First-principles data

NbIr(110) deposited on BaZrO3(110) by r2SCAN+rVV10 with HSE06 band edges (remark: this method failed a lab check: a barrier's change between two metals on one substrate) → E_c − E_F at the interface 0.536 eV, E_F − E_v at the interface 4.14 eV